Computed values

ZnSnPAs [R3m, no. 160] by GGA-PBE => density of states within about 0.4 eV of the Fermi level 0.142 states/eV per atom
1T-titanium diselenide, neutral Se monovacancy (VSe), biaxially strained by -3.6% in the (0001) plane, cell of 27 atoms by GFN1-xTB (tight binding) (remark: doubtful: it relaxed to a cell whose proportions differ from the given one's by over 8%) => density of states within about 0.4 eV of the Fermi level 0.835 states/eV per atom
Hf2TiC3 [P-3m1, no. 164], Ti-site Zr (ZrTi), 1/4 substitution by r²SCAN => density of states within about 0.4 eV of the Fermi level 0.127 states/eV per atom
Pt2SSe3 [Pm], Sb substituting for Pt (next to 2 S and 4 Se), 25% Sb by rev-vdW-DF2 => density of states within about 0.4 eV of the Fermi level 0.366 states/eV per atom
TiPtSe3Te, free-standing 2D crystal by r²SCAN (remark: doubtful) => density of states within about 0.4 eV of the Fermi level 0.194 states/eV per atom
LaRu3B2 [P6/mmm, no. 191] by r²SCAN => density of states within about 0.4 eV of the Fermi level 0.671 states/eV per atom
ZrTiH2 [Pmmm], neutral Zr-on-Ti antisite, 32-atom cell by GGA-PBEsol => density of states within about 0.4 eV of the Fermi level 0.595 states/eV per atom
HgBa2CuO4 [P4/mmm, no. 123], Hg-site Bi (BiHg), 1/4 substitution by LDA => density of states within about 0.4 eV of the Fermi level 0.168 states/eV per atom
palladium diselenide [Pa-3, no. 205] by GGA-PBEsol => density of states within about 0.4 eV of the Fermi level 0.583 states/eV per atom
HfVTe4 [P2/m, no. 10] by rev-vdW-DF2 => density of states within about 0.4 eV of the Fermi level 0.591 states/eV per atom, spin polarisation near the Fermi level 52.54 %, largest spin moment on one atom 1.460 μB
ThGeTe [I4/mmm], P substituting for Te, 1 in 10 by GGA-PBEsol => density of states within about 0.4 eV of the Fermi level 0.291 states/eV per atom
TiMo [Pm-3m, no. 221], Mo-site Ta (TaMo), 1/16 substitution by GGA-PBE => density of states within about 0.4 eV of the Fermi level 1.432 states/eV per atom
Hf4N3 [I4/mmm, no. 139], Hf-site Bi (BiHf) (5-fold site), doped with 25% bismuth by GGA-PBE => density of states within about 0.4 eV of the Fermi level 0.516 states/eV per atom
tetragonal strontium disilicide, neutral O interstitial (O_i), 30-atom supercell by GGA-PBE => density of states within about 0.4 eV of the Fermi level 0.313 states/eV per atom
PdAu [R-3m, no. 166], Au-site Pt (PtAu), 25% Pt doping, in-plane biaxial strain of +1%, (0001) orientation (pseudocubic {111}) by r²SCAN (remark: doubtful) => density of states within about 0.4 eV of the Fermi level 0.876 states/eV per atom
C15 TiCo2 [Fd-3m] by LDA => density of states within about 0.4 eV of the Fermi level 1.339 states/eV per atom
LiZn [P4/mmm, no. 123], neutral Li monovacancy (VLi), 32-atom supercell by GGA-PBEsol => density of states within about 0.4 eV of the Fermi level 0.315 states/eV per atom
MgAg [R-3m] by revPBE+D3(BJ) => density of states within about 0.4 eV of the Fermi level 0.309 states/eV per atom
ZrHfCN [R3m, no. 160] by GGA-PBEsol => density of states within about 0.4 eV of the Fermi level 0.242 states/eV per atom
GaAlPN [Pmm2, no. 25], neutral interstitial Al (Al_i), 32-atom supercell by r²SCAN => density of states within about 0.4 eV of the Fermi level 0.106 states/eV per atom
tetragonal WSi2 [I4/mmm], As substituting for Si, 1 in 18 by GGA-PBEsol => density of states within about 0.4 eV of the Fermi level 0.160 states/eV per atom
Ru2CoPt4Ge2Si2 [P3m1, no. 156] by GGA-PBEsol => density of states within about 0.4 eV of the Fermi level 0.610 states/eV per atom
PtSeTe [P3m1], P substituting for Se, 16.7% P by rev-vdW-DF2 => density of states within about 0.4 eV of the Fermi level 0.312 states/eV per atom
NiAs-type platinum monobismuthide, Bi-site Sn (SnBi), doped with 6.25% tin by GGA-PBEsol => density of states within about 0.4 eV of the Fermi level 0.457 states/eV per atom
VTaNbC3 [P3m1, no. 156], neutral interstitial C (C_i), 24-atom supercell by LDA => density of states within about 0.4 eV of the Fermi level 0.411 states/eV per atom
LiCd [Fd-3m] by LDA => density of states within about 0.4 eV of the Fermi level 0.325 states/eV per atom
Li2AuAlAs2 [R3m, no. 160] by GGA-PBEsol => density of states within about 0.4 eV of the Fermi level 0.127 states/eV per atom
tantalum(IV) sulfide, S-site P (PS) in a sheet, 1/24 substitution by GGA-PBEsol => density of states within about 0.4 eV of the Fermi level 0.434 states/eV per atom
HfTaNb2C4 [Cmmm], O substituting for C (next to 2 Hf, 2 Nb and 2 Ta), 12.5% O by LAK => density of states within about 0.4 eV of the Fermi level 0.266 states/eV per atom
LuBa2Cu3O6 [P4/mmm, no. 123], neutral interstitial Lu (Lu_i), 48-atom supercell by r²SCAN => density of states within about 0.4 eV of the Fermi level 0.174 states/eV per atom
TaSiC2 [P6_3mc, no. 186], neutral Ta antisite on the Si site (TaSi), 32-atom supercell by GGA-PBEsol => density of states within about 0.4 eV of the Fermi level 0.374 states/eV per atom
D022 NbPd3 [I4/mmm], neutral Nb-on-Pd antisite (site 2 of 2), 36-atom cell by r²SCAN => density of states within about 0.4 eV of the Fermi level 0.594 states/eV per atom